Calculated properties

With r2SCAN meta-GGA, we obtain for Sr4SnSi3 [Pmm2] a stiffness matrix element C11 of 88.1 GPa, a stiffness matrix element C12 of 24.2 GPa, a stiffness matrix element C13 of 21.6 GPa, a stiffness matrix element C22 of 84.7 GPa, a stiffness matrix element C23 of 25.9 GPa and a stiffness matrix element C33 of 75.4 GPa. Calculations on NiCr2O4 [Ima2] with HSE06 hybrid DFT yield a computed smallest valence-to-conduction band separation at the same k-point of 3.71 eV. Experiment gives NiCr2O4 (spinel, Fd-3m) an optical gap of 1.8 eV (ceramic, 298 K, direct-transition plot, UV-Vis absorption). With r2SCAN meta-GGA, we obtain for AlCo5 [C2/m, no. 12] an aluminum electric field gradient (V_zz) of 0.43 ×10²¹ V/m², an asymmetry parameter of the electric field gradient at Al of 0.63, a magnitude of the Al quadrupole coupling constant of 1.54 MHz and an Al NQR frequency ν_NQR (highest line) of 0.433 MHz. With r2SCAN meta-GGA, we obtain for AgK5O [C2/c, no. 15] a first-neighbor distance r(K–O) of 2.60 Å and a first-neighbor distance r(K–Ag) of 3.44 Å. Calculations on V4HgO10 [C2/m, no. 12] with r²SCAN+U yield a net magnetic moment μ of 0.07 μ_B/atom. Calculations on Ti2CrSi6 [C222] with r2SCAN meta-GGA yield a stiffness matrix element C44 of 117 GPa, a stiffness matrix element C55 of 123 GPa and a stiffness matrix element C66 of 154 GPa. With r2SCAN meta-GGA, we obtain for CuAg6Zn5 [Immm] an interband ε_2 at 3 eV of 8.2 and an interband ε_2 at 5 eV of 3.7. With r2SCAN meta-GGA, we obtain for PaNaN2 [R-3m, no. 166] an electron DOS mass m_de of 5.5 m_0, an effective density of states in the conduction band at 300 K of 3.2e+20 cm⁻³, an energy separation to the next conduction band of 0.83 eV, an effective mass of a hole (m*_h) of 1.0 m_0, a m_dh* of 3.2 m_0 and a valence-band effective DOS at 300 K of 1.4e+20 cm⁻³. With HSE06 hybrid DFT, we obtain for KCu2(SO4)2(OH)·H2O [Cm, no. 8] a computed smallest valence-to-conduction band separation at the same k-point of 4.22 eV. Calculations on SnLa4P2 [I-42d, no. 122] with r²SCAN+rVV10 yield a formation energy per atom of -1.30 eV atom⁻¹. With r2SCAN meta-GGA, we obtain for In3IrSr3Ge2 [P-62m, no. 189] a DOS(E_F) (with SOC) of 0.68 per eV per atom. Calculations on InVTi6 [R-3m, no. 166] with r2SCAN meta-GGA yield an interband ε_2 at 3 eV of 17 and an interband ε_2 at 5 eV of 6.8.